Computed values

r²SCAN gives F6RuTl [R-3m] a theoretical band gap of 1.53 eV.